First-principles data

- gas-phase dissociative electron attachment e⁻ + GaMeI2 → GaMeI + I⁻: B2GP-PLYP-D3(BJ)//ωB97X-D3(BJ) (remark: not checked against measurements) thermochemical onset at 0 K 0.21 eV
- the gas-phase dissociative ionization e⁻ + SO2 → SO⁺ + O + 2 e⁻: B2GP-PLYP-D3(BJ)//ωB97X-D3(BJ) (remark: not checked against measurements) thermochemical onset at 0 K 15.69 eV
- electron-attachment-induced cleavage of vapor-phase TiF2(OH)2 into neutral TiF(OH)2 and the atomic fluorine anion: B2GP-PLYP-D3(BJ)//ωB97X-D3(BJ) (remark: not checked against measurements) thermochemical onset at 0 K 2.39 eV
- the gas-phase dissociative ionization e⁻ + BeS → Be⁺ + S + 2 e⁻: CCSD(T)//ωB97X-D3(BJ) (remark: not checked against measurements) thermochemical onset at 0 K 12.47 eV
- gas-phase dissociative ionization e⁻ + SnMeF3 → SnF3 + CH3⁺ + 2 e⁻: r2SCAN-D4//ωB97X-D3(BJ) (remark: not checked against measurements) thermochemical onset at 0 K 12.90 eV
- gas-phase dissociative ionization e⁻ + Hdmpd → (CH3)2CCHC(CH2)2 + H⁺ + 2 e⁻, parent molecule: 2,4-dimethyl-1,3-pentadiene: ωB97M-V//ωB97X-D3(BJ) thermochemical onset at 0 K 17.21 eV
- gas-phase dissociative ionization e⁻ + SbCl2(SMe) → SbCl(SMe) + Cl⁺ + 2 e⁻: ωB97M-V//ωB97X-D3(BJ) (remark: not checked against measurements) thermochemical onset at 0 K 16.37 eV
- electron-impact ion-pair formation from gas-phase In(SH) giving In⁺ + SH⁻: CCSD(T)//ωB97X-D3(BJ) (remark: not checked against measurements) thermochemical onset at 0 K 6.69 eV
- gas-phase dissociative ionization e⁻ + styrene → Ph⁺ + C2H3 + 2 e⁻: PBE0-D3(BJ)//ωB97X-D3(BJ) thermochemical onset at 0 K 13.10 eV
- gas-phase dissociative ionization e⁻ + BH3(PMe3) → BH3 + PMe3⁺ + 2 e⁻: r2SCAN-D4//ωB97X-D3(BJ) (remark: not checked against measurements) thermochemical onset at 0 K 9.37 eV
- the gas-phase dissociative electron attachment e⁻ + Ir(CNMe) → Ir⁻ + CNMe, CNMe: methyl isocyanide: PBE0-D3(BJ)//ωB97X-D3(BJ) (remark: not checked against measurements) thermochemical onset at 0 K 1.43 eV
- the gas-phase dissociative electron attachment e⁻ + SiH3(iPr) → SiH2(iPr)⁻ + H: r2SCAN-D4//ωB97X-D3(BJ) (remark: not checked against measurements) thermochemical onset at 0 K 2.61 eV
- the gas-phase dissociative electron attachment e⁻ + MoCl3I → MoCl3⁻ + I: B2GP-PLYP-D3(BJ)//ωB97X-D3(BJ) (remark: not checked against measurements) thermochemical onset at 0 K -0.03 eV
- gas-phase dissociative ionization e⁻ + GeMe3I → GeMe3⁺ + I + 2 e⁻: ωB97M-V//ωB97X-D3(BJ) (remark: not checked against measurements) thermochemical onset at 0 K 9.35 eV
- electron-attachment-induced cleavage of vapor-phase CFCl2 into neutral CFCl and the atomic chlorine anion: B2GP-PLYP-D3(BJ)//ωB97X-D3(BJ) (remark: not checked against measurements) thermochemical onset at 0 K -0.95 eV
- gas-phase dissociative electron attachment e⁻ + Hf(MeCp)(NMe2)3 → Hf(NMe2)3⁻ + MeCp: PBE0-D3(BJ)//ωB97X-D3(BJ) (remark: not checked against measurements) thermochemical onset at 0 K 4.06 eV